Simulation summary

We ran PBEsol on a Cd atom occupying an Ag lattice site in BaAgAs (#194) (1 in 8) and found that its calculated electronic gap between occupied and empty levels is 0.000 eV.
We ran PBEsol on tetradymite-type Sb2SeTe2 (under +2% of biaxial strain in the (0001) plane) and found that its calculated electronic gap between occupied and empty levels is 0.030 eV.